HfMn2Co9 (space group R-3m); r2SCAN; volume: 12.4 Å³ per atom